Calculated properties

crystal; symmetry; functional; hole eff. mass (directional harmonic avg.) [m_0]
Rb2MgH4; I4/mmm, No. 139; GGA-PBEsol; 1.387